Calculated properties

According to transition-state theory on r2SCAN+rVV10, the reaction Si-O + H2 → Si-H + H-O of one molecule with one Si-O bond in low-k organosilicate glass (SiCOH) with a 1:3 CH3:Si ratio (Si30C10O55H30 supercell) (single reaction site picked for a low TS: breaking bond 1.63 Å, first shell of attacked Si 4 O, first shell of leaving O 2 Si, angle at leaving atom 126°) (remark: not checked against measurements; the glass is a bond-switching model; no tunnelling or back reaction) has a log10 of the prefactor in s⁻¹ (including the zero-point term, 900 °C) of 9.3.

At the transition-state theory on r2SCAN+rVV10 level, the reaction Si-C + NH3 → Si-NH2 + H-C of one molecule with one Si-C bond in Si42C10O64 model of amorphous silicon oxycarbide containing 9 at.% carbon and no hydrogen (at one 2.05 Å Si–C bond selected for a low transition-state energy, attacked Si coordinated by 2 O and 2 C, leaving C by 4 Si at 100°, 101° and 113° to that bond) (remark: not checked against measurements; the glass is a bond-switching model; no tunnelling or back reaction) shows a log10 of the prefactor in s⁻¹ (including the zero-point term, 25 °C) of 14.3, a log10 of the rate constant in s⁻¹ (once the molecule is beside the bond, 400 °C) of 6.1, a log10 of the rate per bond in s⁻¹ (in equilibrium with the gas at 1 bar, 400 °C) of 2.2, a log10 of the prefactor in s⁻¹ (including the zero-point term, 400 °C) of 13.2, a log10 of the rate constant in s⁻¹ (once the molecule is beside the bond, 900 °C) of 8.8 and a log10 of the rate per bond in s⁻¹ (in equilibrium with the gas at 1 bar, 900 °C) of 3.2.

According to transition-state theory on r2SCAN+rVV10, the reaction Si-H + H2O → Si-OH + H2 of one molecule with one Si-H bond in a-SiC:H with 42 at.% H (modeled as Si40C44H60) (evaluated at one typical 1.48 Å bond, with the attacked Si centre forming one Si–H bond (1.48 Å) and three Si–C bonds (1.92, 1.93, 2.03 Å), and the displaced H linked to 1 Si) (remark: not checked against measurements; the glass is a bond-switching model; no tunnelling or back reaction) has a log10 of the prefactor in s⁻¹ (including the zero-point term, 900 °C) of 12.5.

At the transition-state theory on r2SCAN+rVV10 level, the reaction P-O + HCl → P-Cl + H-O of one molecule with one P-O bond in phosphosilicate glass with one P to eight Si (modelled as Si32P4O74) (at one 1.58 Å bond picked for a low product, with the attacked P bonded to 4 O, and the leaving O to 1 P and 1 Si at an angle of 143° to the bond) (remark: not checked against measurements; the glass is a bond-switching model; rough, as the saddle's unstable mode wasn't resolved; no tunnelling or back reaction) shows a log10 of the prefactor in s⁻¹ (including the zero-point term, 25 °C) of 12.3, a log10 of the rate constant in s⁻¹ (once the molecule is beside the bond, 400 °C) of -7.9, a log10 of the rate per bond in s⁻¹ (in equilibrium with the gas at 1 bar, 400 °C) of -14.5, a log10 of the prefactor in s⁻¹ (including the zero-point term, 400 °C) of 12.6, a log10 of the rate constant in s⁻¹ (once the molecule is beside the bond, 900 °C) of 0.9 and a log10 of the rate per bond in s⁻¹ (in equilibrium with the gas at 1 bar, 900 °C) of -6.0.

According to transition-state theory on r2SCAN+rVV10, the reaction Si-N + CH3OH → Si-OCH3 + H-N of one molecule with one Si-N bond in amorphous Si36N22C28H54 (SiCN:H, [H] = 39 at.%) (one typical site: 1.76 Å bond, attacked Si with 4 N neighbors, leaving N with 1 H and 2 Si neighbors, angles to the bond 112° and 113°) (remark: not checked against measurements; the glass is a bond-switching model; the highest of 2 saddles; no tunnelling or back reaction) has a log10 of the prefactor in s⁻¹ (including the zero-point term, 25 °C) of 10.3, a log10 of the rate constant in s⁻¹ (once the molecule is beside the bond, 400 °C) of -11.5, a log10 of the rate per bond in s⁻¹ (in equilibrium with the gas at 1 bar, 400 °C) of -15.0, a log10 of the prefactor in s⁻¹ (including the zero-point term, 400 °C) of 10.6, a log10 of the rate constant in s⁻¹ (once the molecule is beside the bond, 900 °C) of -2.0 and a log10 of the rate per bond in s⁻¹ (in equilibrium with the gas at 1 bar, 900 °C) of -7.3.

According to transition-state theory on r2SCAN+rVV10, the reaction Si-F + NH3 → Si-NH2 + HF of one molecule with one Si-F bond in fluorosilicate glass (SiOF) with 7% F (modelled as Si36F8O68) (at one 1.58 Å bond picked for a low transition state, with the attacked Si bonded to F at 1.58, O at 1.60, O at 1.61 and O at 1.62 Å, and the leaving F to Si at 1.58 Å, the 2nd of 2 such) (remark: not checked against measurements; the glass is a bond-switching model; other bonds change too; the highest of 2 saddles; rough, as the saddle's unstable mode wasn't resolved; no tunnelling or back reaction) has a log10 of the prefactor in s⁻¹ (including the zero-point term, 25 °C) of 14.5, a log10 of the rate constant in s⁻¹ (once the molecule is beside the bond, 400 °C) of 5.9, a log10 of the rate per bond in s⁻¹ (in equilibrium with the gas at 1 bar, 400 °C) of 0.9, a log10 of the prefactor in s⁻¹ (including the zero-point term, 400 °C) of 13.3, a log10 of the rate constant in s⁻¹ (once the molecule is beside the bond, 900 °C) of 8.7 and a log10 of the rate per bond in s⁻¹ (in equilibrium with the gas at 1 bar, 900 °C) of 2.6.

At the transition-state theory on r2SCAN+rVV10 level, the reaction Si-CH3 + H2 → Si-H + CH4 of one molecule with one Si-CH3 bond in OSG network (SiCOH) of composition Si27C18O45H54 with 1.5 silicon atoms per CH3 group (single typical site: bond length 1.83 Å, Si under attack with 3 O and 1 C neighbors, departing C with 3 H and 1 Si neighbors and angles to the bond of 109°, 111° and 112°) (remark: not checked against measurements; the glass is a bond-switching model; other bonds change too; no tunnelling or back reaction) shows a log10 of the prefactor in s⁻¹ (including the zero-point term, 900 °C) of 9.9.

At the transition-state theory on r2SCAN+rVV10 level, the reaction Si-O + H2O → Si-OH + H-O of one molecule with one Si-O bond in a-CaMgSi2O6 (at a representative 1.62 Å Si–O bond, with the attacked Si coordinated by 4 O, and the leaving O by 1 Si and 2 Ca at 94° and 108° to that bond) (remark: not checked against measurements; a learned potential made the glass; other bonds change too; the highest of 2 saddles; includes the molecule's move from another atom, where it may react more easily; a higher saddle may lie on the way; no tunnelling or back reaction) shows a log10 of the prefactor in s⁻¹ (including the zero-point term, 25 °C) of 14.8, a log10 of the prefactor in s⁻¹ (including the zero-point term, 400 °C) of 13.8 and a log10 of the prefactor in s⁻¹ (including the zero-point term, 900 °C) of 13.5.

According to transition-state theory on r2SCAN+rVV10, the reaction Si-H + H2S → Si-SH + H2 of one molecule with one Si-H bond in Si44N62H26 supercell representing amorphous SiN:H with 20 at% H (one typical 1.47 Å Si–H bond, bonded neighbours: 1 H and 3 N for the target Si, 1 Si for the outgoing H) (remark: not checked against measurements; the glass is a bond-switching model; other bonds change too; leaves out any barrier to the bond's final parting; no tunnelling or back reaction) has a log10 of the prefactor in s⁻¹ (including the zero-point term, 900 °C) of 13.4.

According to transition-state theory on r2SCAN+rVV10, the reaction Si-O + H2O → Si-OH + H-O of one molecule with one Si-O bond in amorphous SiO2 with one OH group to six Si (modelled as Si36O75H6) (at one 1.62 Å bond picked for a low product, with the attacked Si bonded to 4 O, and the leaving O to 2 Si at an angle of 152° to the bond) (remark: not checked against measurements; the glass is a bond-switching model; no tunnelling or back reaction) has a log10 of the prefactor in s⁻¹ (including the zero-point term, 900 °C) of 11.8.

At the transition-state theory on r2SCAN+rVV10 level, the reaction Si-N + HBr → Si-Br + H-N of one molecule with one Si-N bond in a-Si2N2O (one representative scissile bond of 1.75 Å making angles of 131° and 132° at N, first shells: 2 O and 2 N around the attacked Si, 3 Si around the leaving N) (remark: not checked against measurements; a learned potential made the glass; rough, as the saddle's unstable mode wasn't resolved; no tunnelling or back reaction) shows a log10 of the prefactor in s⁻¹ (including the zero-point term, 25 °C) of 11.9, a log10 of the rate constant in s⁻¹ (once the molecule is beside the bond, 400 °C) of 1.0, a log10 of the rate per bond in s⁻¹ (in equilibrium with the gas at 1 bar, 400 °C) of -18.3, a log10 of the prefactor in s⁻¹ (including the zero-point term, 400 °C) of 12.3, a log10 of the rate constant in s⁻¹ (once the molecule is beside the bond, 900 °C) of 5.9 and a log10 of the rate per bond in s⁻¹ (in equilibrium with the gas at 1 bar, 900 °C) of -8.5.

At the transition-state theory on r2SCAN+rVV10 level, the reaction Ge-O + HF → Ge-F + H-O of one molecule with one Ge-O bond in a-GeO2 (single reaction site picked for a low TS: breaking bond 1.73 Å, first shell of attacked Ge 4 O, first shell of leaving O 2 Ge, angle at leaving atom 130°) (remark: not checked against measurements; a learned potential made the glass; other bonds change too; rough, as the saddle's unstable mode wasn't resolved; the attacked bond doesn't fully break; no tunnelling or back reaction) shows a log10 of the prefactor in s⁻¹ (including the zero-point term, 900 °C) of 12.6.

According to transition-state theory on r2SCAN+rVV10, the reaction Si-O + HBr → Si-Br + H-O of one molecule with one Si-O bond in amorphous SiO2 (at one 1.62 Å bond picked for a low product, with the attacked Si bonded to 4 O, and the leaving O to 2 Si at an angle of 143° to the bond) (remark: not checked against measurements; a learned potential made the glass; no tunnelling or back reaction) has a log10 of the prefactor in s⁻¹ (including the zero-point term, 25 °C) of 11.1, a log10 of the rate constant in s⁻¹ (once the molecule is beside the bond, 400 °C) of 0.7, a log10 of the rate per bond in s⁻¹ (in equilibrium with the gas at 1 bar, 400 °C) of -3.9, a log10 of the prefactor in s⁻¹ (including the zero-point term, 400 °C) of 11.4, a log10 of the rate constant in s⁻¹ (once the molecule is beside the bond, 900 °C) of 5.3 and a log10 of the rate per bond in s⁻¹ (in equilibrium with the gas at 1 bar, 900 °C) of 0.1.

According to transition-state theory on r2SCAN+rVV10, the reaction Si-O + H2O → Si-OH + H-O of one molecule with one Si-O bond in borosilicate glass with four B to 15 Si (modelled as Si30B8O72) (at one 1.63 Å bond picked as typical, with the attacked Si bonded to 4 O, and the leaving O to 2 Si at an angle of 140° to the bond) (remark: not checked against measurements; the glass is a bond-switching model; no tunnelling or back reaction) has a log10 of the prefactor in s⁻¹ (including the zero-point term, 25 °C) of 12.2, a log10 of the rate constant in s⁻¹ (once the molecule is beside the bond, 400 °C) of -1.8, a log10 of the rate per bond in s⁻¹ (in equilibrium with the gas at 1 bar, 400 °C) of -4.8, a log10 of the prefactor in s⁻¹ (including the zero-point term, 400 °C) of 11.3, a log10 of the rate constant in s⁻¹ (once the molecule is beside the bond, 900 °C) of 3.5 and a log10 of the rate per bond in s⁻¹ (in equilibrium with the gas at 1 bar, 900 °C) of -0.6.

At the transition-state theory on r2SCAN+rVV10 level, the reaction Si-O + HF → Si-F + H-O of one molecule with one Si-O bond in amorphous Si44O66 (SiOₓ, x = 1.5) (one representative reaction site, 1.63 Å bond, target Si linked to 3 O and 1 Si, leaving-group O linked to 2 Si at 146° to that bond) (remark: not checked against measurements; the glass is a bond-switching model; no tunnelling or back reaction) shows a log10 of the prefactor in s⁻¹ (including the zero-point term, 25 °C) of 12.2, a log10 of the rate constant in s⁻¹ (once the molecule is beside the bond, 400 °C) of 0.7, a log10 of the rate per bond in s⁻¹ (in equilibrium with the gas at 1 bar, 400 °C) of -2.8, a log10 of the prefactor in s⁻¹ (including the zero-point term, 400 °C) of 11.7, a log10 of the rate constant in s⁻¹ (once the molecule is beside the bond, 900 °C) of 5.2 and a log10 of the rate per bond in s⁻¹ (in equilibrium with the gas at 1 bar, 900 °C) of 0.7.

At the transition-state theory on r2SCAN+rVV10 level, the reaction Al-N + H2 → Al-H + H-N of one molecule with one Al-N bond in amorphous AlN (at one 1.9 Å bond picked as typical, with the attacked Al bonded to 4 N, and the leaving N to 4 Al at angles of 112°, 116° and 121° to the bond) (remark: not checked against measurements; a learned potential made the glass; the attacked bond doesn't fully break; no tunnelling or back reaction) shows a log10 of the prefactor in s⁻¹ (including the zero-point term, 25 °C) of 13.8, a log10 of the prefactor in s⁻¹ (including the zero-point term, 400 °C) of 13.3 and a log10 of the prefactor in s⁻¹ (including the zero-point term, 900 °C) of 13.1.